Crystal & Space group & Case & Functional & Remark & Result \\
\hline
Co2Si & #62 & oxygen atoms inserted at random interstitial positions, c = 3.1/100 per lattice site, FM starting guess, static ions, averaged over current directions, 1/ρ = 1/ρ_↑ + 1/ρ_↓ & r2SCAN + Kubo-Greenwood on PBEsol geometries & not checked against measurements; may be somewhat high, as the method gives the perfect crystal a resistivity too; spin mixing could raise it; unreliable and perhaps mostly an artifact, as the method gives even the perfect crystal a sizable resistivity; the host has few or slow carriers, so it may be off severalfold; any ferromagnetism of this host is weak, and may not be real; this functional tends to overestimate metals' moments & ρ0 128 μΩ·cm; concentration-normalised residual resistivity of the defects 41 μΩ cm per % of sites \\
amorphous Ti36Si24C40 & - & melt-quenched, atoms at rest & PBEsol + Kubo-Greenwood & the same calculation in r2SCAN missed its lab check on glasses; glasses richer in Si come out far too low; some light atoms bonded to each other; not fully relaxed; a learned potential made the glass & ρ_res 230 μΩ·cm \\
CuAl2 & #140 & Ar randomly substituted for Al, Al-site fraction 4%, overall site fraction 2.9/100, no phonons, direction-averaged & r2SCAN + Kubo-Greenwood on PBEsol geometries & many defects may have changed form on relaxing & ρ0 29.9 μΩ·cm; concentration-normalised residual resistivity of the defects 10 μΩ cm per % of sites \\
amorphous solid Ir45Ta30N25 & - & quenched from the liquid, stationary atoms & PBEsol + Kubo-Greenwood & the same calculation in r2SCAN missed its lab check on glasses; a learned potential made the glass & ρ_res 232 μΩ·cm \\
NiAl & #221 & Pd randomly substituted for Ni, Ni-site fraction 50%, overall site fraction 25.0/100, no phonons, direction-averaged & r2SCAN + Kubo-Greenwood on PBEsol geometries & - & ρ0 3.7 μΩ·cm; concentration-normalised residual resistivity of the defects 0.15 μΩ cm per % of sites \\
Ir & #225 & Ti randomly substituted for Ir, c = 12.0/100 per lattice site, no phonons, direction-averaged & PBEsol + Kubo-Greenwood & spin-orbit coupling, which is left out, would probably raise it & ρ0 38.5 μΩ·cm; concentration-normalised residual resistivity of the defects 3.2 μΩ cm per % of sites \\
RhAl & #221 & Ni randomly substituted for Rh, Rh-site fraction 6%, overall site fraction 2.8/100, no phonons, direction-averaged & r2SCAN + Kubo-Greenwood on PBEsol geometries & the extrapolation to zero broadening is over 20% unsure & ρ0 13.5 μΩ·cm; concentration-normalised residual resistivity of the defects 4.8 μΩ cm per % of sites \\
TiSi2 & #70 & Mg randomly substituted for Ti, Ti-site fraction 19%, overall site fraction 6.2/100, no phonons, direction-averaged & LDA + Kubo-Greenwood on PBEsol geometries & - & ρ0 106 μΩ·cm; concentration-normalised residual resistivity of the defects 17 μΩ cm per % of sites \\
NiSi & #62 & Mg randomly substituted for Si, Si-site fraction 6%, overall site fraction 3.1/100, no phonons, direction-averaged & LDA + Kubo-Greenwood on PBEsol geometries & over 15% unsure, as the sampled cells differ & ρ0 22.5 μΩ·cm; concentration-normalised residual resistivity of the defects 7.2 μΩ cm per % of sites \\
Ta & #229 & W randomly substituted for Ta, c = 25.0/100 per lattice site, no phonons, direction-averaged & r2SCAN + Kubo-Greenwood on PBEsol geometries & - & ρ0 7.9 μΩ·cm; concentration-normalised residual resistivity of the defects 0.32 μΩ cm per % of sites \\
amorphous Ir60Ta15N25 & - & melt-quenched, atoms at rest & PBEsol + Kubo-Greenwood & the same calculation in r2SCAN missed its lab check on glasses; its elements have begun to separate, so it may depend on the cell's size; a learned potential made the glass & ρ_res 173 μΩ·cm \\
amorphous solid Ru45Al30N25 & - & quenched from the liquid, stationary atoms & PBEsol + Kubo-Greenwood & the same calculation in r2SCAN missed its lab check on glasses; its elements have begun to separate, so it may depend on the cell's size; not fully relaxed; a learned potential made the glass & ρ_res 244 μΩ·cm \\
CoSi2 & Fm-3m & randomly placed Pt atoms on Co sites, 2.9 per 100 lattice sites, or 9% of the Co sites, atoms at rest, averaged over directions & PBEsol + Kubo-Greenwood & the extrapolation to zero broadening is over 20% unsure & ρ0 4.9 μΩ·cm; concentration-normalised residual resistivity of the defects 1.7 μΩ cm per % of sites \\
Ru2Al3 & #139 & Ru randomly substituted for Al, Mott two-current model, 6.0 in every 100 lattice sites, equivalent to 10% of Al sites, spins initialized ferromagnetically, lattice vibrations neglected, direction-averaged & LDA + Kubo-Greenwood on PBEsol geometries & over 15% unsure, as the sampled cells differ; spin mixing could raise it & ρ0 180 μΩ·cm; concentration-normalised residual resistivity of the defects 30 μΩ cm per % of sites \\
OsAl & #221 & anti-site disordering, S = 0.00 on a scale from 0 (random) to 1 (ordered), ferromagnetic start, static atoms, directional average, majority and minority spin currents in parallel & r2SCAN + Kubo-Greenwood on PBEsol geometries & not checked against measurements; run without spin, though such a defect may be magnetic; the lattice partly rebuilt itself on relaxing; a cell changed shape, which a film might not allow; this functional tends to overestimate metals' moments; relaxed without spin & ρ0 203 μΩ·cm \\
Mo & #229 & Zr randomly substituted for Mo, c = 6.0/100 per lattice site, no phonons, direction-averaged & r2SCAN + Kubo-Greenwood on PBEsol geometries & - & ρ0 6.4 μΩ·cm; concentration-normalised residual resistivity of the defects 1.1 μΩ cm per % of sites \\
Rh & #225 & Ag randomly substituted for Rh, c = 12.0/100 per lattice site, no phonons, direction-averaged & LDA + Kubo-Greenwood on PBEsol geometries & - & ρ0 24.9 μΩ·cm; concentration-normalised residual resistivity of the defects 2.1 μΩ cm per % of sites \\
RuAl & #221 & random distribution of aluminum vacancies, Mott two-current model, 2.8 in every 100 lattice sites, equivalent to 6% of Al sites, spins initialized ferromagnetically, lattice vibrations neglected, direction-averaged & LDA + Kubo-Greenwood on PBEsol geometries & spin mixing could raise it; relaxed without spin & ρ0 16.6 μΩ·cm; concentration-normalised residual resistivity of the defects 5.9 μΩ cm per % of sites \\
amorphous Ta36Ti54N10 & - & melt-quenched, atoms at rest & PBEsol + Kubo-Greenwood & the same calculation in r2SCAN missed its lab check on glasses; a learned potential made the glass & ρ_res 146 μΩ·cm \\
amorphous solid Ti36W24N40 & - & quenched from the liquid, stationary atoms & PBEsol + Kubo-Greenwood & the same calculation in r2SCAN missed its lab check on glasses; its elements have begun to separate, so it may depend on the cell's size; a learned potential made the glass & ρ_res 216 μΩ·cm \\
Al3Sc & #221 & Ga randomly substituted for Al, Al-site fraction 33%, overall site fraction 25.0/100, no phonons, direction-averaged & r2SCAN + Kubo-Greenwood on PBEsol geometries & - & ρ0 5.0 μΩ·cm; concentration-normalised residual resistivity of the defects 0.20 μΩ cm per % of sites \\
amorphous Ti54W36N10 & - & melt-quenched, atoms at rest & PBEsol + Kubo-Greenwood & the same calculation in r2SCAN missed its lab check on glasses; a learned potential made the glass & ρ_res 144 μΩ·cm \\
Ni2Al3 & #164 & oxygen atoms inserted at random interstitial positions, 12.0 per 100 lattice sites, begun near sites of Ni, with those atoms pushed between the sites instead, atoms at rest, averaged over directions & LDA + Kubo-Greenwood on PBEsol geometries & not checked against measurements; not fully relaxed & ρ0 148 μΩ·cm; concentration-normalised residual resistivity of the defects 12 μΩ cm per % of sites \\
Al3Y & #194 & Al randomly substituted for Y, Y-site fraction 25%, overall site fraction 6.2/100, no phonons, direction-averaged & LDA + Kubo-Greenwood on PBEsol geometries & over 15% unsure, as the sampled cells differ & ρ0 57.4 μΩ·cm; concentration-normalised residual resistivity of the defects 9.2 μΩ cm per % of sites \\